## CsU2O6 [Imma]
r2SCAN+U results
ΔE$_{f}$: -3.19 eV/atom
measured: Cs2U4O12 (phase not stated): formation enthalpy = -5571.8 kJ/mol (298.15 K)

## zinc blende AlSb, neutral missing Sb atom, Sb-rich chemical potentials
r2SCAN+rVV10 results
ΔE$_{f}$: 4.19 eV

## Ga$_{5}$As$_{3}$Se$_{3}$ [Pmm2, orthorhombic], As-on-Se antisite defect, 2h position, fractional coordinates 0.5, 0.35, 0.28
DD-RSH-CAM results
remark: further charges may be stable
acceptor ionization energy (0/1−): 0.42 eV
E$_{CBM}$ - E(0/1−): 1.28 eV

## Al$_{2}$CaO$_{4}$ [P2$_{1}$/m, monoclinic], missing O atom, 2e Wyckoff site, (x, y, z) = (0.64, 0.25, 0.07)
r2SCAN with HSE06 band edges results
remark: further charges may be stable
E(2+/1+) - E$_{VBM}$: 3.59 eV
E$_{CBM}$ - E(2+/1+): 3.29 eV
E(1+/0) - E$_{VBM}$: 4.21 eV
donor ionization energy (1+/0): 2.67 eV

## hexagonal antiperovskite Ba$_{3}$SbN, (10-10) face, Sb termination above Ba, from the bulk band edges
r2SCAN+rVV10 results
ionisation energy: 3.27 eV

## Ag$_{2}$BaTe$_{2}$ [Pnma, orthorhombic], (0 0 1) face, BaTe termination above Ag, from the bulk band edges
DFT-HSE06 results
E$_{vac}$ − E$_{CBM}$: 2.34 eV

## NdK$_{2}$P$_{2}$S$_{7}$ [P2$_{1}$/c, monoclinic], (1 0 -3) face, KS (out of K$_{4}$S$_{8}$) termination above half a layer of S, PS, Nd, P, half a layer of S, K$_{3}$S$_{7}$ (out of K$_{4}$S$_{8}$) and 2 S
r2SCAN+rVV10 results
remark: 4f levels left out
direction-averaged surface stress (tensile positive): 0.3 N/m

## CsCl-type IrTi, (1 1 1) face, half a layer of Ir termination above Ti
DFT-r2SCAN results
work function: 4.18 eV